revTPSS run on GaB5N6 (P-62m) finished: directional harmonic mean hole mass ⟨1/mh*⟩⁻¹ = 0.907 mₑ
DFT (LDA) run on Cd2HgF6 (P-3m1), +1.5% biaxial strain in the (0001) plane (remark: doubtful) finished: directional harmonic mean hole mass ⟨1/mh*⟩⁻¹ = 7.369 mₑ
DFT-PBE run on LiNbO3 (C2/m), (010) plane strained biaxially by -1.5% finished: directional harmonic mean hole mass ⟨1/mh*⟩⁻¹ = 1.520 mₑ, strain energy Es = 2.244 meV/atom, average in-plane normal stress (+ tensile, − compressive) = -1.785 GPa
DFT-PBE run on GaAl4P5 (Imm2), -1% uniaxial strain along [010] finished: directional harmonic mean hole mass ⟨1/mh*⟩⁻¹ = 0.321 mₑ, strain energy Es = 0.830 meV/atom, stress along the uniaxial loading direction (positive for tension) = -1.277 GPa
DFT-PBE run on ordered Ga0.5Al1.5O3 (Cm), biaxially strained by +2% in the (100) plane, cell otherwise fixed finished: directional harmonic mean hole mass ⟨1/mh*⟩⁻¹ = 3.889 mₑ, strain energy Es = 9.703 meV/atom, average in-plane normal stress (+ tensile, − compressive) = 7.805 GPa
DFT (LDA) run on Ga2Al3P4As (R3m) finished: directional harmonic mean hole mass ⟨1/mh*⟩⁻¹ = 0.298 mₑ
DFT-r2SCAN run on HfGeSi2O8 (P3m1), at 1.5 GPa finished: directional harmonic mean hole mass ⟨1/mh*⟩⁻¹ = 1.741 mₑ
rev-vdW-DF2 run on ordered In0.5Ga0.5Se (P3m1) (remark: doubtful: the gap is so narrow that the bands may be inverted) finished: directional harmonic mean hole mass ⟨1/mh*⟩⁻¹ = 0.097 mₑ
r²SCAN+rVV10 run on VNiP2S6 (C2) (remark: doubtful) finished: directional harmonic mean hole mass ⟨1/mh*⟩⁻¹ = 2.265 mₑ
DFT-PBE run on YSc2In3N6 (C2/m), (010) plane strained biaxially by +1% (remark: doubtful) finished: directional harmonic mean hole mass ⟨1/mh*⟩⁻¹ = 0.566 mₑ
PBEsol+U run on CdH2O2, sheet (remark: doubtful) finished: directional harmonic mean hole mass ⟨1/mh*⟩⁻¹ = 1.229 mₑ
DFT-PBEsol run on Ti2N2O (Cmc21), +1% uniaxial strain along [100] (remark: doubtful) finished: directional harmonic mean hole mass ⟨1/mh*⟩⁻¹ = 1.948 mₑ
DFT (LDA) run on Ga2Al2AsSb3 (R3m), uniaxially strained by -2.25% along [0001] (remark: doubtful: the gap is so narrow that the bands may be inverted) finished: directional harmonic mean hole mass ⟨1/mh*⟩⁻¹ = 0.083 mₑ
rev-vdW-DF2 run on MnZnBr4 (P2/m) (remark: doubtful) finished: directional harmonic mean hole mass ⟨1/mh*⟩⁻¹ = 1.152 mₑ
PBEsol+D3 run on CuAu-ordered AlInAs2 (P-4m2), +1.6% uniaxial strain along [110] finished: directional harmonic mean hole mass ⟨1/mh*⟩⁻¹ = 0.118 mₑ, strain energy Es = 1.138 meV/atom, stress along the uniaxial loading direction (positive for tension) = 0.952 GPa
DFT-PBE run on CaMg2Sb2 (P-3m1), +1.2% uniaxial strain along [1-100] finished: directional harmonic mean hole mass ⟨1/mh*⟩⁻¹ = 0.207 mₑ, strain energy Es = 0.829 meV/atom, stress along the uniaxial loading direction (positive for tension) = 0.776 GPa
DFT-PBEsol run on MgGeNP (P3m1), uniaxially strained by +1% along [11-20] finished: directional harmonic mean hole mass ⟨1/mh*⟩⁻¹ = 0.317 mₑ, strain energy Es = 0.787 meV/atom, stress along the uniaxial loading direction (positive for tension) = 1.487 GPa
DFT-r2SCAN run on SnSi3C4 (Amm2), +0.8% uniaxial strain along [100] finished: directional harmonic mean hole mass ⟨1/mh*⟩⁻¹ = 0.447 mₑ, strain energy Es = 0.874 meV/atom, stress along the uniaxial loading direction (positive for tension) = 3.081 GPa
rev-vdW-DF2 run on AlB3N4 (Pmm2), at 4.5 GPa (remark: doubtful) finished: directional harmonic mean hole mass ⟨1/mh*⟩⁻¹ = 1.123 mₑ
r²SCAN+D3(BJ) run on ordered W0.25Mo0.75S2 (Pmm2), (010) plane strained biaxially by +1.5% finished: directional harmonic mean hole mass ⟨1/mh*⟩⁻¹ = 0.655 mₑ, strain energy Es = 6.973 meV/atom, average in-plane normal stress (+ tensile, − compressive) = 4.237 GPa
DFT-PBE run on Ba3ZrTi2O9 (P4/mmm) (remark: doubtful) finished: directional harmonic mean hole mass ⟨1/mh*⟩⁻¹ = 1.177 mₑ
DFT-PBEsol run on Ag2LiCl2Br (P3m1), +3% biaxial strain in the (0001) plane, other dimensions held (remark: doubtful) finished: directional harmonic mean hole mass ⟨1/mh*⟩⁻¹ = 1.341 mₑ
DFT-PBEsol run on Ru2Si3 (Pbcn), +3.6% shear strain between [001] and [100] finished: directional harmonic mean hole mass ⟨1/mh*⟩⁻¹ = 0.271 mₑ, strain energy Es = 5.840 meV/atom, shear stress σs = 3.788 GPa [experimental value: unstrained Ru2Si3 (orthorhombic, Pbcn): hole mass 7.5 m_e (derived from temperature dependence of transport, Hall mobility and Seebeck)]
DFT-PBE run on La2PbSnO6 (I4/m) finished: directional harmonic mean hole mass ⟨1/mh*⟩⁻¹ = 0.821 mₑ
LDA+SOC run on WMoTe4 (P-6m2), +1.5% biaxial strain in the (0001) plane finished: directional harmonic mean hole mass ⟨1/mh*⟩⁻¹ = 0.364 mₑ
DFT-PBEsol run on Ba2YCu5S6 (C2/m) finished: directional harmonic mean hole mass ⟨1/mh*⟩⁻¹ = 0.717 mₑ
DFT-PBEsol run on LaY3Si6N8O6 (Cm) finished: directional harmonic mean hole mass ⟨1/mh*⟩⁻¹ = 1.394 mₑ
DFT-PBE run on ordered WS0.5Se1.5, 2D sheet, uniaxial strain εyy = +1%, y in-plane and ⊥ shortest lattice vector finished: directional harmonic mean hole mass ⟨1/mh*⟩⁻¹ = 0.435 mₑ, strain energy Es = 1.094 meV/atom, uniaxial membrane stress (negative in compression) = 1.167 N/m
GLLB-SC run on Al2Ga6Te3Se3S2 (Pm), at 1.5 GPa finished: directional harmonic mean hole mass ⟨1/mh*⟩⁻¹ = 0.338 mₑ
DFT-PBEsol run on InGa2Al2N5 (R3m) finished: directional harmonic mean hole mass ⟨1/mh*⟩⁻¹ = 0.608 mₑ
DFT-PBE run on AlGaZnO4 (R3m) (remark: doubtful) finished: directional harmonic mean hole mass ⟨1/mh*⟩⁻¹ = 1.201 mₑ
BLYP run on layered LiCoO2 (R-3m) finished: directional harmonic mean hole mass ⟨1/mh*⟩⁻¹ = 4.000 mₑ